Calculated properties

Q: What does r²SCAN give for La5Ga (space group Cmmm, No. 65)?
A: The heat of formation is -0.2 eV atom⁻¹.

Q: What does PBEsol give for Fe3Sn2Pb (space group P-6m2, No. 187)?
A: The heat of formation is 0.1 eV atom⁻¹.

Task: estimate the LDA result for In4PAsSb2 (space group R3m).
Answer: heat of formation -0.1 eV atom⁻¹

Task: estimate the PBEsol result for ZrMoC2 (space group P63/mmc).
Answer: heat of formation -0.6 eV atom⁻¹

Q: What does PBEsol give for Fr3ScF6 (space group I4/m, No. 87)?
A: The heat of formation is -3.2 eV atom⁻¹.

Q: What does r²SCAN give for Pt3STe5 (space group R3, No. 146) (remark: doubtful: it includes the strain energy of another functional's geometry)?
A: The heat of formation is -0.4 eV atom⁻¹.

Task: estimate the optB88-vdW result for Pt2ZnGa2 (space group P-3m1, No. 164) (remark: doubtful: it includes the strain energy of another functional's geometry).
Answer: heat of formation -0.5 eV atom⁻¹

Task: estimate the PBEsol result for Fr2LuAgBr6 (space group Fm-3m).
Answer: heat of formation -1.7 eV atom⁻¹

Q: What does r²SCAN+D4+SOC give for Fr2CsK3Br6 (space group C2/m, No. 12) (remark: doubtful: it includes the strain energy of another functional's geometry)?
A: The heat of formation is -2.1 eV atom⁻¹.

Task: estimate the rSCAN result for Hf2MoAl3 (space group R-3m, No. 166) (remark: doubtful: it includes the strain energy of another functional's geometry).
Answer: heat of formation -0.5 eV atom⁻¹

Task: estimate the HSE06 result for Sr2ZnCd3Sn2Si2 (space group C2, No. 5).
Answer: heat of formation -0.3 eV atom⁻¹

Q: What does rev-vdW-DF2 give for Sc3GaN (space group Pm-3m, No. 221)?
A: The heat of formation is -1.3 eV atom⁻¹.

Q: What does LDA give for Pb2Ge3 (space group R-3m, No. 166)?
A: The heat of formation is 0.2 eV atom⁻¹.

Q: What does HSE06 give for HfZrTa2Ge2 (space group I4mm, No. 107)?
A: The heat of formation is -0.7 eV atom⁻¹.

Q: What does WC give for CdBr3 (space group C2, No. 5) (remark: doubtful: it includes the strain energy of another functional's geometry)?
A: The heat of formation is -0.7 eV atom⁻¹.

Q: What does LDA give for Mg2Li (space group C2/c, No. 15)?
A: The heat of formation is 0.0 eV atom⁻¹.

Task: estimate the rev-vdW-DF2 result for Al2SSe2 (space group I41md) (remark: doubtful: it includes the strain energy of another functional's geometry).
Answer: heat of formation -0.9 eV atom⁻¹

Q: What does rev-vdW-DF2 give for La3YS8 (space group P1, No. 1) (remark: doubtful: it includes the strain energy of another functional's geometry)?
A: The heat of formation is -2.0 eV atom⁻¹.

Task: estimate the HSE06 result for NaBiHf2O6 (space group Imm2, No. 44).
Answer: heat of formation -2.7 eV atom⁻¹

Q: What does HSE06 give for NiSiO3 (space group R-3)?
A: The heat of formation is -2.3 eV atom⁻¹.

Q: What does PBEsol give for CaAu2Si (space group R-3m, No. 166)?
A: The heat of formation is -0.5 eV atom⁻¹.

Q: What does optB86b-vdW give for Cd3ZnSeTe3 (space group R3m, No. 160) (remark: doubtful: it includes the strain energy of another functional's geometry)?
A: The heat of formation is -0.4 eV atom⁻¹.

Task: estimate the MACE-MPA-0 (machine-learned potential) result for Pt8NiAu (space group P4/m, No. 83).
Answer: heat of formation 0.0 eV atom⁻¹

Q: What does BEEF-vdW give for SnPbBe2SeTe3 (space group Pm, No. 6)?
A: The heat of formation is -0.3 eV atom⁻¹.

Q: What does PBEsol give for V6Pd2CuAu (space group Amm2) (remark: doubtful: it relaxed to a cell whose proportions differ from the given one's by over 8%)?
A: The heat of formation is -0.1 eV atom⁻¹.

Q: What does TM give for Ag2HgBr2I2 (space group P1, No. 1) (remark: doubtful: it includes the strain energy of another functional's geometry)?
A: The heat of formation is -0.4 eV atom⁻¹.

Q: What does rev-vdW-DF2 give for chalcopyrite copper gallium sulfide?
A: The heat of formation is -0.7 eV atom⁻¹.

Task: estimate the PBEsol result for Hf4SbAs3Bi4 (space group I4mm, No. 107).
Answer: heat of formation -0.2 eV atom⁻¹

Q: What does MS-PBEl give for AgCoB (space group P4/nmm, No. 129) (remark: doubtful: it includes the strain energy of another functional's geometry)?
A: The heat of formation is 0.1 eV atom⁻¹.

Task: estimate the r²SCAN result for FeMo5Ge2 (space group P-4m2, No. 115).
Answer: heat of formation 0.0 eV atom⁻¹

Q: What does vdW-DF-cx give for HfZr5Rh4Cu2 (space group I4mm, No. 107) (remark: doubtful: it includes the strain energy of another functional's geometry)?
A: The heat of formation is -0.6 eV atom⁻¹.

Q: What does MACE-MPA-0 (machine-learned potential) give for SrMg2Ti2O7 (space group Imm2, No. 44)?
A: The heat of formation is -3.1 eV atom⁻¹.